DFT results

Calculations on trigonal MgLaIr<sub>2</sub>Ge<sub>2</sub> in P-3m1 with HSE06 (remark: doubtful: it includes the strain energy of another functional's geometry) yield an enthalpy of formation of -0.8 eV/atom.
Calculations on tetragonal CaPb<sub>4</sub>Se<sub>5</sub> in I4/m with PBEsol yield an enthalpy of formation of -0.8 eV/atom.
With LDA, we obtain for tetragonal Ta<sub>3</sub>S<sub>2</sub> in I4/mmm an enthalpy of formation of -0.9 eV/atom.
Calculations on Zn3GaAlS6 in R3m with r2SCAN yield an enthalpy of formation of -0.9 eV/atom.
With PET-OMat-S (machine-learned potential), we obtain for FeIrCu2 in P4mm (remark: not the ground state) an enthalpy of formation of 0.1 eV/atom.
Calculations on orthorhombic Y<sub>2</sub>RuPdZn in Imm2 with TM (remark: doubtful: it includes the strain energy of another functional's geometry) yield an enthalpy of formation of -0.5 eV/atom.
Calculations on Hg3BiClI2 in Pm with PBEsol yield an enthalpy of formation of -0.3 eV/atom.
With PBEsol, we obtain for monoclinic BaSiS<sub>3</sub> in C2/m an enthalpy of formation of -1.4 eV/atom.